RbKNaFeF6 [F-43m]
functional: r²SCAN+U
weighted surface energy of the Wulff shape: 0.50 J/m²
ECS flatness: 1
elongation of the Wulff shape: 1
equilibrium morphology sphericity: 0.97
5 nm particle formation energy: -2.914 eV per atom

HgZn2Si8P2 [P-3m1]
functional: r²SCAN+rVV10
weighted surface energy of the Wulff shape: 0.60 J/m²
largest {hkl} Wulff area fraction: 68 %
ECS flatness: 3.85
elongation of the Wulff shape: 1
equilibrium morphology sphericity: 0.68
5 nm particle formation energy: 0.076 eV per atom

Ba4AgPd2O6Br2 [I4/mmm]
functional: r²SCAN+rVV10
weighted surface energy of the Wulff shape: 0.45 J/m²
largest {hkl} Wulff area fraction: 68 %
ECS flatness: 4.44
elongation of the Wulff shape: 1
5 nm particle formation energy: -1.836 eV per atom

Cs2PbC14Bi6 [P-6, No. 174]
functional: r²SCAN+rVV10
weighted surface energy of the Wulff shape: 0.41 J/m²
largest {hkl} Wulff area fraction: 74 %
ECS flatness: 6.9
elongation of the Wulff shape: 1
equilibrium morphology sphericity: 0.55
5 nm particle formation energy: 0.080 eV per atom

cubic ScN
functional: PBEsol
weighted surface energy of the Wulff shape: 1.35 J/m²
largest {hkl} Wulff area fraction: 100 %
ECS flatness: 1
elongation of the Wulff shape: 1
equilibrium morphology sphericity: 0.81
5 nm particle formation energy: -1.934 eV per atom

KAsF6 [R-3m]
functional: r²SCAN
weighted surface energy of the Wulff shape: 0.14 J/m²
largest {hkl} Wulff area fraction: 69 %
ECS flatness: 1
elongation of the Wulff shape: 1.57
equilibrium morphology sphericity: 0.88
5 nm particle formation energy: -2.627 eV per atom

HfRu3C [Pm-3m]
functional: r²SCAN
weighted surface energy of the Wulff shape: 2.80 J/m²
largest {hkl} Wulff area fraction: 29 %
ECS flatness: 1
elongation of the Wulff shape: 1
equilibrium morphology sphericity: 0.97
5 nm particle formation energy: -0.109 eV per atom

In4CuNi23Ta2Te4 [Amm2, No. 38]
functional: r²SCAN
weighted surface energy of the Wulff shape: 0.62 J/m²
largest {hkl} Wulff area fraction: 73 %
ECS flatness: 5.82
elongation of the Wulff shape: 1.02
equilibrium morphology sphericity: 0.58
5 nm particle formation energy: -0.056 eV per atom

Ti3Y2Rb2O10 [P2_1/c, No. 14]
functional: r²SCAN
weighted surface energy of the Wulff shape: 0.30 J/m²
largest {hkl} Wulff area fraction: 79 %
ECS flatness: 6.6
elongation of the Wulff shape: 1.06
equilibrium morphology sphericity: 0.53
5 nm particle formation energy: -3.232 eV per atom

TiO2 [C2/m, No. 12]
functional: r²SCAN
weighted surface energy of the Wulff shape: 0.63 J/m²
largest {hkl} Wulff area fraction: 49 %
ECS flatness: 1.8
elongation of the Wulff shape: 1.22
equilibrium morphology sphericity: 0.80
5 nm particle formation energy: -3.227 eV per atom
experiment: TiO2 (rutile, P42/mnm): mean surface energy = 2.2 J/m² (calorimetry)

AcTh3Ru4 [P21/m]
functional: r²SCAN
weighted surface energy of the Wulff shape: 0.94 J/m²
largest {hkl} Wulff area fraction: 41 %
ECS flatness: 1.73
elongation of the Wulff shape: 1.04
equilibrium morphology sphericity: 0.86
5 nm particle formation energy: -0.214 eV per atom

InZrTe [P4/nmm]
functional: r²SCAN+rVV10
weighted surface energy of the Wulff shape: 0.89 J/m²
largest {hkl} Wulff area fraction: 40 %
ECS flatness: 1.55
elongation of the Wulff shape: 1
equilibrium morphology sphericity: 0.88
5 nm particle formation energy: -0.539 eV per atom